Calculated properties

Ti diffusion along the (11-24)[1-100] symmetric tilt grain boundary in hcp Ru | DFT (r2SCAN) (remark: this method missed its lab check) | ΔE_seg (reference: most stable solute site in bulk Ru, negative = segregation favored): -0.36 eV
molybdenum phosphide (P-6m2), N hopping between interstitial positions, N adjacent to 1 P and 2 Mo at the highest saddle for diffusion parallel to the (001) plane | DFT (r2SCAN) (remark: rough, from a coarse k-mesh) | defect relaxation volume: 12.1 Å^3
m-hafnium oxide, H(i)–O(i) center, net spin moment: 1 μB for charge 0, 0 μB for charge -1 | HSE06 + one-dimensional multiphonon theory (remark: one charge is never the lowest (negative U); the host also self-traps holes; from an extrapolated curve; near or past the s-wave limit, so it only shows fast capture; such values missed their lab check badly, and real capture can be far faster) | direct multiphonon-emission cross section for valence-band hole capture at 300 K, q = -1: 3.8e-14 cm² | direct multiphonon-emission cross section for valence-band hole capture at 150 K, q = -1: 7.8e-14 cm² | direct multiphonon-emission cross section for valence-band hole capture at 450 K, q = -1: 2.4e-14 cm² | hole capture coefficient Cp at 300 K by direct multiphonon capture, initial charge state -1: 2.5e-07 cm³/s | activation energy of the hole capture cross section near 300 K for charge state -1: -0.03 eV
one Re atom on free-standing monolayer 1T-PtSe2 with one Pt vacancy, where it lands from above | r2SCAN+rVV10 | QB(Re): 0.60 e | m_Hirshfeld(Re): 0.45 μB | total spin moment M_tot: 1 μB | shortest Re-Se distance: 2.29 Å | shortest Re-Pt distance: 2.71 Å
amorphous SiO2 with 4.1 × 10¹⁴ OH groups/cm², reaction (O)2Si(SiCl3)Cl* + H2O → (O)2Si(SiCl3)(OH)* + HCl (co-reactant's ligand exchange; following O-H* + Si2Cl6 → O-Si(SiCl3)Cl2* + HCl and then O-H* + O-Si(SiCl3)Cl2* → (O)2Si(SiCl3)Cl* + HCl; the grafted Si is bonded to two O of the surface; SiCl3 = trichlorosilyl), periodic cell with a 1.45 nm² cross section | r2SCAN+rVV10 (remark: this method missed its lab check on barriers; a higher saddle may lie on the way; one patch of a glass that a learned potential made) | reaction barrier with respect to the adsorbed initial state: 0.71 eV | ΔE‡ relative to separated reactants: 0.14 eV | backward activation energy from the adsorbed product complex: 0.74 eV
the reaction Si2H6* → 2 SiH3* on Rh(211) precovered with 5.6 Cl per nm², 1.07 nm² cell | RPBE//rev-vdW-DF2 (remark: the path may rise further; any barrier to entering the layer is left out; only an estimate, as no saddle converged) | apparent activation energy relative to the gas-phase reactant: 0.69 eV
gas-phase abstraction Ru(Me-amd)2(CO)2 + OH → Ru(CH3NC(CH2)NCH3)(Me-amd)(CO)2 + H2O, Me-amd: N,N'-dimethylacetamidinate | transition-state theory with Eckart tunneling on ωB97M-V//ωB97X-D3(BJ) (remark: not checked against measurements) | log10 of the per-collision reaction probability at 100 °C in the high-pressure limit: -4.4 | log10 of the per-collision reaction probability at 200 °C in the high-pressure limit: -4.4 | log10 of the per-collision reaction probability at 300 °C in the high-pressure limit: -4.3 | log10 of the per-collision reaction probability at 400 °C in the high-pressure limit: -4.2
dissociative ionization of gas-phase GeCl3(NSi2H6) by electron impact to give GeCl2(NSi2H6)⁺ + Cl + 2e⁻ | CCSD(T)//ωB97X-D3(BJ) (remark: not checked against measurements) | thermodynamic threshold (T = 0 K): 11.41 eV